DFT results

At the r2SCAN+SOC level, RhNi2Cu2Al5 (space group P4mm) (biaxial ε_∥ = +0.5%, (001) plane) shows a density of states within about 0.2 eV of the Fermi energy of 0.342 states/eV per atom and a ⟨σ_∥⟩ (tension positive) of 0.865 GPa.
At the PBEsol level, Hf7Mo (space group P4/mmm) shows a density of states within about 0.2 eV of the Fermi energy of 1.476 states/eV per atom, a Hill shear modulus of 40.73 GPa, an E_Hill of 109.2 GPa, a C11 of 183.2 GPa, a C12 of 78.52 GPa and a C13 of 94.58 GPa.
According to MVS, Ta2FeIr2CoAl2 (space group P-4m2) has a density of states within about 0.2 eV of the Fermi energy of 0.409 states/eV per atom, a near-E_F spin polarization of 73.82 % and a max. atomic spin moment m_s of 1.740 Bohr magnetons.
At the PBEsol level, CaAgTe2 (space group P4/mmm) shows a density of states within about 0.2 eV of the Fermi energy of 0.486 states/eV per atom and a Fermi velocity averaged over the Fermi surface of 5.260 10⁵ m/s.
According to rev-vdW-DF2, Cu2Se3 (space group Cmcm) (+1.6% biaxial strain in the (010) plane) has a density of states within about 0.2 eV of the Fermi energy of 0.484 states/eV per atom, a strain energy E_s of 1.506 meV per atom and a ⟨σ_∥⟩ (tension positive) of 0.922 GPa.
At the LDA level, Ti5Pd (space group P4/mmm) (uniaxial strain ε = +1.6% along [001]) shows a density of states within about 0.2 eV of the Fermi energy of 1.304 states/eV per atom.
According to r²SCAN, Y3PSb2 (space group P-3m1) has a density of states within about 0.2 eV of the Fermi energy of 0.130 states/eV per atom.
According to LDA (VWN), gallium(III) antimonide (space group P2/m) has a density of states within about 0.2 eV of the Fermi energy of 0.458 states/eV per atom and a Fermi velocity averaged over the Fermi surface of 10.34 10⁵ m/s.
According to BEEF-vdW, Ir7Ni3 (space group C2/m) has a density of states within about 0.2 eV of the Fermi energy of 1.436 states/eV per atom, a near-E_F spin polarization of 0.90 % and a max. atomic spin moment m_s of 0.460 Bohr magnetons.
At the HISS level, ScPt2Ni (space group I4/mmm) shows a density of states within about 0.2 eV of the Fermi energy of 0.345 states/eV per atom, a near-E_F spin polarization of -37.85 % and a max. atomic spin moment m_s of 1.313 Bohr magnetons.
At the PBEsol+SOC level, VCuGa2 (space group P4/mmm) shows a density of states within about 0.2 eV of the Fermi energy of 0.353 states/eV per atom.
According to PBEsol, Co4PtFe (space group Pmm2) has a density of states within about 0.2 eV of the Fermi energy of 0.967 states/eV per atom, a near-E_F spin polarization of -62.99 % and a max. atomic spin moment m_s of 2.676 Bohr magnetons.
According to PBEsol, Ga5N2PBi2 (space group R3m) has a density of states within about 0.2 eV of the Fermi energy of 0.272 states/eV per atom.
According to SCAN+rVV10, V3B4 (space group Immm) ([001], [010] shear strain component = +3%) has a density of states within about 0.2 eV of the Fermi energy of 0.390 states/eV per atom.
At the OFR2 level, NiAg2CuIn2 (space group P3m1) (-4.5% biaxial strain in the (0001) plane) shows a density of states within about 0.2 eV of the Fermi energy of 0.314 states/eV per atom.
According to r²SCAN, TaPdNi2 (space group P4/mmm) (fixed TaFeNi2 cell) has a density of states within about 0.2 eV of the Fermi energy of 1.196 states/eV per atom, a Fermi velocity averaged over the Fermi surface of 2.194 10⁵ m/s, a near-E_F spin polarization of 38.93 % and a max. atomic spin moment m_s of 0.225 Bohr magnetons.